Computed values

When the Σ21 (4-21)[11-2] symmetric tilt grain boundary in diamond-cubic Si is calculated with DFT-PBEsol (remark: not checked against measurements), the grain boundary energy per unit area is 0.666 J m-2.
We ran DFT-HSE06 on a Ge atom occupying a Si lattice site neighboring a P atom occupying a Si lattice site in alpha-quartz silicon dioxide in P3221 (charge 0, spin 1/2, about C1 symmetry, nucleus: Si with 4 O at 1.60 to 1.62 Å, 3.15 Å from the atom with the most spin) (remark: this charge is never the stable one; the isotropic part lacks core polarization) and found that its eigenvalue of A(²⁹Si) closest to zero is -14.4 MHz, its middle principal silicon-29 HFC value by magnitude is -14.6 MHz and its largest-magnitude principal value of the ²⁹Si hyperfine tensor is -18.1 MHz.
When an In atom (bonded to 6 O; 3.86 Å from the defect) at interstitial H (charge -1; as H on metal; nearest metals Zn at 1.7 Å, Zn at 1.7 Å, Zn at 2.6 Å, In at 3.0 Å and Zn at 3.1 Å) in amorphous In-Zn oxide (In:Zn = 1:3) is calculated with DFT-r2SCAN (remark: such values missed their lab check, which had only other elements; a learned potential made the glass; usually not the lowest form at this charge; includes a lasting rearrangement of the glass), the C_Q(¹¹⁵In) is 251 MHz and the quadrupolar asymmetry parameter ηQ is 0.26.
We ran r2SCAN+rVV10//rev-vdW-DF2 on the reaction Ru(CH2CHCHCH2)(PhEt)* → Ru(CH2CHCHCH2)* + PhEt* on Ru(0001) precovered with 1.3 PhEt per nm² (1.59 nm² cell, PhEt: ethylbenzene) (remark: the same calculation in rev-vdW-DF2 missed its lab check on clean surfaces' barriers; an earlier saddle may be higher) and found that its activation energy from the adsorbed reactant is 0.13 eV and its energy of the activated complex relative to the reactant in the gas phase is -2.89 eV.
When a free-standing (100) slab of monoclinic (P21/c) Hf0.5Zr0.5O2 with 6 cation layers (alternating planes of hafnium and zirconium, uptake of 1 HCl per 27 Å² cell on each face) is calculated with one-shot HSE06 on r2SCAN+rVV10 orbitals and geometries (remark: not checked against measurements; sensitive to the arrangement of H; the k-mesh can miss a band edge), the ionization energy of the surface with the higher vacuum level is 8.99 eV, the ionisation energy on the lower-vacuum-level side is 8.96 eV, the χ (face with higher E_vac) is 3.90 eV, the electron affinity (EA) on the lower-vacuum-level side is 3.87 eV and the computed band gap (counting any surface states) is 5.09 eV.
When the prismatic stacking fault on (11-20) in SiC in P63mc (with a shift of 1/2[1-101], repeated every 31 Å) is calculated with TASK on r2SCAN geometries (remark: not checked against measurements), the computed bandgap narrowing is 0.092 eV, the valence band edge shift with respect to the perfect crystal is 0.088 eV and the conduction-band-edge shift with respect to the defect-free crystal, ΔE_CBM is -0.004 eV.
We ran PBEsol on HSE06 geometries on a P atom occupying an O lattice site in wurtzite zinc(II) oxide in P63mc (charge state 0, total spin 1/2, approximate point group C1) and found that its total spin population on the O atoms is 0.33 electrons, its total spin population on the P atoms is 0.45 electrons and its total spin population on the Zn atoms is 0.22 electrons.
We ran rev-vdW-DF2 on SiBr on Si-terminated HfSi(210) (b < c < a setting) (remark: this method missed its lab check; some starts fell apart, so it may be short-lived) and found that its ΔEf (vs. SiH4(g), HBr(g), H2(g)) is -1.50 eV.
When the dissociative (e, 2e) ionization of an isolated (LiI)2 cluster into LiI⁺ and LiI is calculated with PBE0-D3(BJ)//ωB97X-D3(BJ) (remark: not checked against measurements), the thermochemical reaction threshold ΔE(0 K) is 10.20 eV.
When a free-standing 0.44 nm thick (100) film of cobalt monosilicide in P213 (8 atomic layers, both surfaces Co/Si-terminated and cleaved 0.87 Å above the next Co/Si layer) is calculated with DFT-r2SCAN (remark: not checked against measurements; the relaxation wasn't fully converged; magnetic here, unlike the bulk, perhaps spuriously), the E − E_bulk per atom at 0 K is 0.596 eV atom⁻¹ and the excess energy normalized by the nominal surface area at 0 K is 1.99 J m-2.
When an O atom (bonded to 1 Ga and 2 Zn; to 1 In, 1 Ga and 2 Zn without the defect; 2.76 Å from the defect) at interstitial H (charge -1; as a hydroxyl; nearest metals Zn at 2.3 Å, Ga at 2.5 Å, Zn at 2.8 Å, Ga at 2.9 Å and Ga at 3.2 Å) in non-crystalline InGaZnO4 is calculated with LAK on r2SCAN geometries (remark: such values missed their lab check; a learned potential made the glass; it may ionize in a larger cell; metals trap two of the electrons, and in HSE06 such forms are almost never as stable as charge +1; includes a lasting rearrangement of the glass; the sign means little, as η is near 1), the ¹⁷O QCC (C_Q) is 5.25 MHz.
When CaAuBi in P63mc (r2SCAN-optimized geometry) is calculated with DFT-PBEsol (remark: without dispersion, so weakly bound layers or chains may lie too far apart), the ρλ along the a axis at constant λ is 93.7 ×10⁻¹⁶ Ω m², the product of bulk resistivity and electron mean free path for current along c, with constant mean free path is 154 ×10⁻¹⁶ Ω m² and the product of bulk resistivity and electron mean free path ρ0λ (constant λ, conductivity averaged over directions) is 108 ×10⁻¹⁶ Ω m².
When one Ru atom on free-standing single-layer trigonal-prismatic (1H) MoS2 with one top-face S vacancy, at 4% biaxial tensile strain (as adsorbed, incident from above, supercell with 80 atoms in the sheet) is calculated with HSE06+rVV10 on r2SCAN+rVV10 geometries, the HOMO level, with the atom-side vacuum level as zero is -6.00 eV and the lowest unoccupied eigenvalue aligned to the electrostatic vacuum potential on the atom's side is -4.79 eV.
When SiI3N(C(CH3)(NCH(CH3)2))(CH(CH3)2)* → iPr-amd* + SiI3* on the Si-terminated NiSi2(111) surface (iPr-amd: N,N'-diisopropylacetamidinate) is calculated with harmonic transition-state theory on r2SCAN+rVV10//rev-vdW-DF2 (remark: the same calculation in rev-vdW-DF2 missed its lab check on barriers), the log10 of the reverse reaction rate per site in s⁻¹ at unit coverages and 300 °C is -19.4 and the log10 of the reaction probability per gas-surface collision at 300 °C is -19.0.
When dicobalt hexacarbonyl tert-butylacetylene adsorbed on hydroxylated monoclinic ZrO2(-111), with 4.5 bridging OH per nm² (coverage 0.75 per nm², intact) is calculated with r2SCAN+rVV10 (remark: at best metastable, as a reacted form is lower in r2SCAN+rVV10), the distortion energy of the surface on adsorption is 0.07 eV, the E(adsorbate in adsorbed geometry) − E(relaxed free adsorbate) is 0.03 eV, the ΔE_int of the deformed adsorbate and slab is -1.30 eV and the dispersion component of the adsorption energy from the nonlocal correlation functional is -0.78 eV.
When tetragonal SnO2 (P42/mnm) with 6.25% of the Sn atoms replaced by Ta (1.7×10²¹ cm⁻³) (periodically repeated neutral dopants, lattice constants fixed at the undoped r2SCAN values, no SOC) is calculated with HSE06 on r2SCAN geometries (remark: not checked against measurements), the EV(doped) − EV(undoped) with the host cores aligned is -0.056 eV, the Bloch character retained by the valence band edge is 99 %, the Ta contribution to the valence band maximum is 0.0 %, the dopant-induced CB edge shift (host-core reference) is -0.027 eV, the fraction of spectral weight preserved at the conduction band edge is 96 % and the Ta contribution to the conduction band minimum is 1.6 %.
We ran rev-vdW-DF2 on Ir(111) with adsorbed CH4 and found that its ΔZPE of adsorption is 0.02 eV, its q_Bader(ads) is -0.01 e, its ΔWF on adsorption, 1.03 nm² per adsorbate is -0.09 eV and its highest harmonic vibrational frequency of the adsorbate is 3053 cm⁻¹.
We ran harmonic transition-state theory on RPBE//rev-vdW-DF2 on the reaction Al(CH3)2(Cp)* → Al(CH3)2* + (Cp)* on Al-terminated γ-TiAl(110) (remark: only an estimate, as no saddle converged; further bonds break past the saddle; the reactant is unbound in this method, so this means little) and found that its log10 of the rate constant of the forward reaction in s⁻¹ at 200 °C is 8.8, its log10 of the rate constant of the forward reaction in s⁻¹ at 300 °C is 9.5 and its log10 of the rate constant of the forward reaction in s⁻¹ at 400 °C is 10.0.
We ran HSE06-D3(BJ)//r2SCAN+rVV10 on the reaction O-H* + SnCl4 → O-SnCl3* + HCl on amorphous HfO2 with 6.7 OH per nm² (1.19 nm² cell) (remark: r2SCAN+rVV10 missed its lab check on barriers; a lower path may exist; one patch of a glass that a learned potential made; the saddle may be that of another motion) and found that its activation barrier from the adsorbed state is 1.55 eV and its transition-state energy relative to the separated reactants is -0.73 eV.
We ran HSE06 + Boltzmann transport with a constant mean free path on Ni3Sn4 in C2/m (relaxed using the r2SCAN functional, b the shortest axis and a the longest) (remark: the same calculation in r2SCAN missed its lab check; so anisotropic that a polycrystal's value can lie far from the mean) and found that its orientationally averaged weak-field ordinary Hall coefficient at 295 K is 3.29 ×10⁻¹⁰ m³/C.
When the removal of one surface atom as TiF4(g) on initially bare (110) surface of rutile TiO2 after exchanging 2.6 oxygen atoms per square nanometer for 2 fluorine atoms apiece (1.15 nm² supercell) is calculated with RPBE//r2SCAN+rVV10 (remark: not checked against measurements; an upper bound; sensitive to the slab's thickness), the removal energy at the easiest site found, with any ligands taken from the surface is 1.96 eV.
We ran LAK + Boltzmann transport on Al-terminated L12 Al3Sc(100) with 15.7 O atoms per nm², deposited at random and annealed (2 structures sampled and averaged, surface repeat unit of 134 Å²) (remark: the same calculation in r2SCAN missed its lab check on pure metals) and found that its 1 − p, with p the Fuchs specularity parameter (0 for specular reflection) is 0.601 and its slope of film resistivity versus inverse thickness per surface, thick-film limit is 16.15 μΩ cm nm.
We ran DFT-r2SCAN on a Ga dangling bond (backed by three N) near the interface of Si3N4 on the polar faces of GaN (0.6 Å into the GaN from interface 1, the Ga face, (0001), of GaN against Si3N4, total charge 0, reaction: Ga-H + HF → Ga-F + H2) (remark: one path at one site in one model; not checked against measurements) and found that its reaction energy ΔEr (EFS − EIS) is -0.89 eV.
When thermal ALD of RuAl on Al-terminated RuAl(100) from RuCp2, then AlH(CH3)2 (doses: 10 Pa for 2 s then 100 Pa for 10 s, with 5 s purges) is calculated with a mean-field microkinetic model on rev-vdW-DF2 (worse than guessing on published processes) (remark: this model missed its lab check; the model has no sink for the precursor's carbon, so any that stays limits growth; no growth of RuAl, with solid C favoured; that may be false, as this functional puts deposition too far uphill; not yet steady), the net Al atom uptake per ALD cycle at 200 °C is 0.13 atoms/nm² and the net Ru atom uptake per ALD cycle at 200 °C is 0.00 atoms/nm².